First-principles data

- ordered CdSn0.5Si0.25Ge0.25O3 (#148): RPBE calculated band gap 1.0 eV
- NiSi (#59), -1.2% uniaxial strain along [010]: DFT (LDA) DOS within ~0.2 eV of E_F 0.276 states/eV per atom, mean Fermi speed 5.766 10⁵ m/s
- MnAu2Al (#225): DFT-PBEsol lowest Γ-point phonon frequency excluding acoustic modes (imaginary reported as negative) 85.92 cm⁻¹
- CaAl2ZrO6 (#123): DFT-PBEsol lowest Γ-point phonon frequency excluding acoustic modes (imaginary reported as negative) -240.7 cm⁻¹
- C2Si3 (#8), -3.6% uniaxial strain along [100], other dimensions held: DFT-PBEsol DOS within ~0.2 eV of E_F 0.117 states/eV per atom, ΔE vs. the undeformed cell 18.32 meV atom⁻¹, tension-positive uniaxial stress -14.20 GPa
- ordered In0.75Ga0.25Bi (#25), -1.2% biaxial strain in the (100) plane: DFT-PBEsol DOS within ~0.2 eV of E_F 0.289 states/eV per atom, ΔE vs. the undeformed cell 1.073 meV atom⁻¹, mean in-plane stress σ_∥ (positive = tensile) -0.483 GPa
- Fe4C (Pm-3m), on the lattice of V4C: DFT-PBE magnetic moment 2.0 Bohr magnetons per atom
- Ta3Mo (P4/mmm): PET-OMAD-S (machine-learned potential) lowest Γ-point phonon frequency excluding acoustic modes (imaginary reported as negative) 108.0 cm⁻¹